Simulation summary

α-quartz SiO2 (space group P3221), Mg on Si's site next to interstitial H, net spin 0 μB at charge +1 and 1 μB at charge 0, in a metastable form at charge +1 / DD-r²SCAN (remark: it has rearranged away from the named sites; a lower electronic state was found; one vibration describes it poorly; from an extrapolated curve; such barriers missed their lab check, and real ones can be far lower) / electron capture barrier Eb (classical, CCD, initial charge state q = +1): 0.35 eV
SiHF3 adsorbed on the Ir(111) surface / rev-vdW-DF2 / ΔE_ZPE upon adsorption: 0.01 eV / adsorbate net charge from Bader charge analysis: -0.04 e / Δφ on adsorption at 1.03 nm² per adsorbate: 0.11 eV / largest harmonic frequency of the adsorbed species: 2267 cm⁻¹